First-principles data

crystal; space group; system; theory; remark; result
4H-SiC; P63mc; La on Si's site, 4H polytype, quasi-cubic (k) Si site, neutral, 1 unpaired electron, 1e20 defects/cm³, 300 K, relaxation-time approximation; r²SCAN + T-matrix and Boltzmann transport; "this method missed its lab check; leaves out scattering by the defect's spin or reorientation"; "phonon frequency f_50 at 50% of the accumulated κph 6.1 THz; cutoff phonon mean free path for 50% accumulation of κ_lat 87 nm"
bare GaSb(110) surface; -; reaction Te (adatom) + Sb (top layer) → Te (top layer) + Sb (adatom) (an adatom's exchange into the top layer), 1.58 nm² slab cell; rev-vdW-DF2//r²SCAN+rVV10; not checked against measurements; "Ea 0.66 eV; reverse barrier 0.99 eV"
O-deficient site (V_O) with added H close to the a-Hf0.5Zr0.5O2/a-SiO2 interface; -; depth in a-Hf0.5Zr0.5O2 = 0.3 Å, relative to interface 1; r2SCAN meta-GGA; "one site in one model; the passivant doesn't stay bonded at the defect; includes a wider rearrangement of the stack; the same calculation in HSE06 missed its lab check"; thermodynamic charge-state transition energy (+3/+1) measured from the valence band top of amorphous Hf0.5Zr0.5O2 1.76 eV
NbC; Fm-3m; tantalum diffusion via vacancies, Nb-site substitutional–vacancy pair, vacancy also on the Nb site; RPBE on r²SCAN geometries; "not checked against measurements; the ideal crystal is unstable in this method"; solute–vacancy binding energy (positive = attractive) 0.04 eV
reaction Ti(C6H6)2(g) + 3/2 SiH3Cl(g) → TiSi(s) + 2 C6H6(g) + 1/2 SiHCl3(g) + 2 H2(g); -; -; optB88-vdW//rev-vdW-DF2; this method missed its lab check, putting depositions too far uphill; "electronic energy of reaction -1.62 eV; free energy of reaction, ΔGr, at 200 °C and a partial pressure of 1 bar for each gas -2.70 eV; free energy of reaction, ΔGr, at 300 °C and a partial pressure of 1 bar for each gas -2.91 eV; free energy of reaction, ΔGr, at 400 °C and a partial pressure of 1 bar for each gas -3.13 eV"
rutile GeO2; P4_2/mnm; As_Ge, N↑ − N↓ equivalent to 1 μB at q = 0 and 0 μB at q = -1; DD-r²SCAN; "one charge is never the lowest (negative U); such values missed their lab check"; "lattice relaxation energy in charge state 0, starting from the relaxed structure of charge state -1 1.24 eV; HR factor, q = 0, starting at the q = -1 geometry 18; accepting-mode phonon energy ħΩ for charge state 0, along the 0/-1 configuration coordinate 64 meV; lattice relaxation energy in charge state -1, starting from the relaxed structure of charge state 0 1.13 eV; HR factor, q = -1, starting at the q = 0 geometry 16; accepting-mode phonon energy ħΩ for charge state -1, along the 0/-1 configuration coordinate 66 meV"
hafnon (HfSiO4); -; (P_Si–F_O) defect complex, charge -1, spin 1/2, about C1 symmetry, nucleus: Si with 4 O at 1.66 to 1.74 Å and 1 P at 2.45 Å, 2.45 Å from the atom with the most spin; r²SCAN on HSE06 geometries; this charge is never the stable one; site spin magnetisation (Voronoi-cell integration) 0.032 electrons
P42/nmc HfO2 containing 3.12 cation% Al, 3.12 cation% Y and compensating vacancies on 1.56% of O sites; -; zero stress, one Hf30AlYO63 special quasirandom structure (SQS); r²SCAN+rVV10; the tetragonal cell is distorted, and is tetragonal only on average; "ECN of O 3.2; mean bond length at O sites 2.117 Å"
HfB2; P6/mmm; Ca_Hf, rich limits from the elemental reference phases or the onset of spontaneous vacancy formation, neglecting secondary compound phases; optB86b-vdW on r²SCAN geometries; "not checked against measurements; may not be converged with the cell's size"; "heat of solution of bulk calcium at the Hf-rich limit 2.29 eV; heat of solution of bulk calcium at the B-rich limit -0.83 eV"
Ge; -; (In_Ge–Al_Ge) defect complex, N↑ − N↓ equivalent to 1 μB at q = -1 and 0 μB at q = -2; HSE06 hybrid DFT; the pair isn't bound at some charges; "(−/2−) double acceptor level above the valence band 0.44 eV; (−/2−) double acceptor level below the conduction band 0.35 eV"
amorphous In-Ga-Zn oxide (In:Ga:Zn = 2:1:3); -; "O atom (bonded to 2 In and 2 Zn; 2.80 Å from the defect) at interstitial H (charge -1; as H on metal; nearest metals In at 1.9 Å, In at 2.0 Å, In at 3.0 Å, Zn at 3.5 Å and Zn at 3.6 Å)"; HSE06 on r²SCAN geometries; "such values missed their lab check; a learned potential made the glass; usually not the lowest form at this charge; includes a lasting rearrangement of the glass"; ¹⁷O quadrupole coupling C_Q (eQV_zz/h) -2.92 MHz
Ni at the Ru(0001)/N-terminated WC-type TaN(0001) coincidence interface; -; 1 solute per 1.01 nm², 16:13 surface unit cell match, twist angle 13.9°, TaN strain 2.2% and 2.2%; GGA-PBEsol; "the same calculation in r2SCAN missed its lab check; an idealized interface, with no sites tried inside the TaN; the fracture surfaces are metastable"; solute-induced change in the work of separation per solute atom in the Rice-Wang model, solute on the TaN side after fracture (negative = embrittling) 0.10 eV
h-BN; P6_3/mmc; V_N, N↑ − N↓ equivalent to 0 μB at q = +1 and 1 μB at q = 0; HSE06 hybrid DFT; such values missed their lab check; "spectral width of the emission at T = 0 K (e⁻ capture, initial q = +1) 0.40 eV; emission FWHM at 0 K for hole capture in charge state 0 0.58 eV"
unsupported w-ZnO(10-10) film (P6_3mc, 6 cation layers); -; 2×1 cell, bare, doped with 2 N for O and 1 O vacancy per 34 Å² cell, dopants in the middle layers; one-shot HSE06 on r²SCAN+rVV10 orbitals and geometries; "not checked against measurements; unsure, as the film's gap is nearly or fully closed in r2SCAN+rVV10"; energy of solution of nitrogen from NH3, releasing H2O 2.838 eV per N
monoclinic HfO2; P21/c; S on O's site next to Zr on Hf's site, charge -1, spin 1/2, on the O site with 3 Hf at a mean 2.08 Å, about C1 symmetry, nucleus: Hf with 7 O at 2.05 to 2.25 Å, 3.3 Å from the atom with the most spin; PBEsol on HSE06 geometries; -; site spin magnetisation (Voronoi-cell integration) 0.038 electrons
Ru(Me-amd)2(CO)2 adsorbed on Ru(10-15) precovered with 5.9 Al per nm²; -; 1.69 nm² cell, Me-amd: N,N'-dimethylacetamidinate; optB88-vdW//rev-vdW-DF2; the same calculation in rev-vdW-DF2 missed its lab check on clean surfaces; adsorption energy E_ads (negative = bound) -4.25 eV
bimolecular gas-phase exchange IrCl3 + SiH(CH3)3 → IrHCl2 + SiCl(CH3)3; -; -; PW6B95-D3(BJ)//ωB97X-D3(BJ); "not checked against measurements; strong spin-orbit coupling is left out"; enthalpy change from the isolated reactants to the transition state of step 2 of 2 on the S = 1 surface at 298 K -89.8 kJ/mol
bare iridium (111) substrate; -; band of the rock of CH3 bonded to Pt (6 modes per cell) at the reacting site after the step Pt(MeCp)Me3 → C9H15Pt* + H* (Pt(MeCp)Me3 dissociates at a C-H bond of the ring's methyl), lateral cell size 1.0 nm²; r²SCAN+rVV10; "such values missed their lab check in r2SCAN+rVV10; the product may have lower forms"; "lowest harmonic frequency in the band 806 cm^-1; highest harmonic frequency in the band 875 cm^-1"
H3PO4-induced splitting of GaCl2(H2O)-NH2 (GaN model cluster) at its Ga–N bond under aqueous conditions; -; pathway with the entering group first bound to the metal, at 1 M etchant with 3 more explicit waters; LC-ωPBE-D3(BJ)/SMD//B3LYP-D4; "this method missed its lab check; includes the metal's uptake of water; the metal may hold too few waters"; "free energy of the pre-reaction complex with respect to the isolated reactants at 25 °C 14.7 kJ/mol; relative free energy of the pre-cleavage intermediate carrying a new non-aqua ligand on the metal (25 °C, sum of isolated reactants set to zero) -2.0 kJ/mol; relative free energy of TS2 at 25 °C (Ga-N cleavage, separated reactants taken as zero) 41.5 kJ/mol"
amorphous As2Se3; -; one H2O molecule, at one cell's bottleneck, centred 2.18 Å from the nearest atom of the undisturbed glass, closest contact H to Se 2.28 Å, at the transition state; r²SCAN+rVV10; a learned potential made the glass; "rigid-host harmonic frequency ω of guest mode 7 (in descending order of frequency) 220 cm^-1; rigid-host harmonic frequency ω of guest mode 8 (in descending order of frequency) 170 cm^-1"
sinoite (Si2N2O); -; vanadium atom occupying a silicon lattice site, charge -2, spin 3/2, about C1 symmetry, nucleus: Si with 1 O at 1.64 Å and 3 N at 1.65 to 1.75 Å, 3.06 Å from the atom with the most spin; HSE06 hybrid DFT; the isotropic part lacks core polarization; "Si-29 contact hyperfine constant -8.05 MHz; anisotropic ²⁹Si hyperfine constant b (A∥ = a + 2b) -0.53 MHz"
amorphous Ga2O3; -; "O atom (bonded to 3 Ga; 2.88 Å from the defect) at an O vacancy (charge 0; the missing O was bonded to 3 Ga; nearest metals Ga at 1.7 Å, Ga at 1.7 Å, Ga at 2.1 Å, Ga at 3.1 Å and Ga at 3.2 Å)"; LAK on r²SCAN geometries; "such values missed their lab check; a learned potential made the glass; the sign means little, as η is near 1"; ¹⁷O quadrupole coupling C_Q (eQV_zz/h) 3.56 MHz
hydrolysis of the Sc–O bond in the Sc2O3 cluster model ScCl2(H2O)-OSc(OH)2(H2O) by H2O in aqueous solution; -; hydrolysis pathway, in pure water, 3 extra water molecules treated explicitly; PBE0-D3(BJ)/SMD//B3LYP-D4; "this method missed its lab check; the change with temperature is unreliable; the metal has fewer neighbors than in many solids, so may react far more easily than its film; the metal may hold too few waters; ωB97M-V's barriers on metals are below measured ones; forms with a further bridge, which can be much lower, were left out"; "log10 of the Eyring rate constant per bond (s⁻¹) in pure water at 80 °C 5.2; log10 of the Eyring rate constant per bond (s⁻¹) in pure water at 160 °C 6.4"
Ga-site Al with added H close to the a-Al2O3/a-InGaZnO4 interface; -; depth in a-InGaZnO4 = 2.6 Å, relative to interface 2; r2SCAN meta-GGA; "one site in one model; shallow levels aren't counted"; equilibrium charge state over the entire bandgap of amorphous InGaZnO4 1 e
gas-phase dissociative electron attachment e⁻ + V(NtBu)H3 → VH3⁻ + NtBu; -; -; B2GP-PLYP-D3(BJ)//ωB97X-D3(BJ); "not checked against measurements; the double hybrid and the other functionals disagree"; reaction threshold energy from thermochemistry at 0 K 3.78 eV
the reaction Si(CH3)(N(C(CH3)(NCH3))(CH3))* → Me-amd* + SiCH3* on Co(0001); -; Me-amd: N,N'-dimethylacetamidinate; harmonic transition-state theory on RPBE//rev-vdW-DF2; -; "log10 of the forward rate constant in s⁻¹ at 200 °C 10.7; log10 of the forward rate constant in s⁻¹ at 300 °C 11.1; log10 of the forward rate constant in s⁻¹ at 400 °C 11.4; log10 of the reverse rate coefficient in s⁻¹ per surface site at 300 °C, for unit coverages of the reacting species 8.2"
HfSi2; Cmcm; self-supporting film (orientation (110), thickness 1.89 nm), atomic layers: 32, termination: Si on both faces, as-cut spacing to next Si layer: 0.38 Å, temperature: 300 K, transport direction: [1-10]; RPBE on rescaled r²SCAN geometries; not checked against measurements; "ballistic electrical conductance per unit transverse length 4.23 G₀/nm; G_ballistic/A 0.172 ×10¹⁵ S/m²; bulk-normalized ballistic conductance per area 0.686; bulk-normalized conductivity (CRTA, same τ as bulk) 0.415"
reconstructed adsorbate-free β-Si3N4(0001); -; one impact of a neutral 5 eV O atom, projectile launched perpendicular to the surface, aimed to miss nitrogen 0.8 Å deep by 1.78 Å and silicon 1.9 Å deep by 0.46 Å, 0 K substrate, depths taken from the highest host atom, negative above it; r²SCAN molecular dynamics; "the total energy wasn't well conserved; one trajectory, not a mean"; "ΔPE at 1.1 fs -0.18 eV; ΔPE at 9.1 fs -0.39 eV; ΔPE at 16.8 fs -0.40 eV; ΔPE at 24.8 fs -0.35 eV; ΔPE at 31.3 fs 3.49 eV; ΔPE at 40.2 fs 1.29 eV"
Hf/GaSe monolayer with one upper-face Se monovacancy (one Hf atom, no substrate); -; -; r²SCAN+rVV10; "not checked against measurements; a trap on the path costs more to leave; from below, a trap on the path costs more to leave; the highest hop lies on one face, not in the crossing; assumes that the spin changes freely; leaving the opening costs more"; "Ea for penetration of the sheet from above, from the landing site 2.27 eV; bottom-to-top penetration barrier (Eb) from the as-landed adsorbed state 0.06 eV"
ionizing electron–MoO2Cl2(OH2) collision producing MoO2Cl2 + H2O⁺ + 2e in the gas phase; -; -; CCSD(T)//ωB97X-D3(BJ); "not checked against measurements; some of this molecule's thresholds have a large triples correction"; reaction threshold energy from thermochemistry at 0 K 12.91 eV
GaF3(01-12) slab with one more GaF3 unit; -; reaction Ga* + F* + SiI4(g) → GaI* + SiFI3(g) at the added Ga atom (originally bonded to 6 F), lateral cell area of 2.01 nm²; RPBE//r²SCAN+rVV10; not checked against measurements; ligand uptake energy (negative = exothermic) -1.02 eV
clean (10-10) surface of AlN; -; "surface Al atom (bonded to 3 N, and to N of the adsorbate; level with the adsorbate-free surface's top heavy atom) beside reacted SiH3(NMe2) (split into C2H8NSi (on Al and N) and H (on Al)), surface coverage 1.08 nm⁻²"; PBEsol ΔSCF on r²SCAN+rVV10 geometries; "its lab check passed, but had no case like this; its calibration, in a metal, may not carry over; other products may be lower"; EB(Al 2p3/2) (adsorbate-free surface E_vac = 0, calibrated to one experimental line) 77.70 eV